La$_{4}$S$_{3}$Te (space group P6$_{3}$/mmc, No. 194), (10$\bar{1}$2) surface plane; DFT-r2SCAN; work function 2.82 eV
AuBe$_{2}$Rh (space group Fm$\bar{3}$m, No. 225), (111) surface plane; DFT-r2SCAN; work function 4.99 eV
MnTa$_{8}$ (space group I4/mmm, No. 139), (301) surface plane; DFT-r2SCAN; work function 4.74 eV
ScZr2N2 (space group Immm), (010) surface; DFT-r2SCAN; work function 3.06 eV
Fe2GeSi (space group P4/mmm), (102) surface, no spin; DFT-PBEsol; work function 4.88 eV
Co$_{8}$Ir (space group I4/mmm, No. 139), (301) surface plane; DFT-r2SCAN; work function 5.11 eV
Ag$_{8}$Y (space group I4/mmm, No. 139), (411) surface plane; DFT-r2SCAN; work function 3.94 eV
Ga$_{3}$Ni$_{4}$Y$_{2}$ (space group Cmce, No. 64), (110) surface plane, NM calculation; DFT-r2SCAN; work function 3.77 eV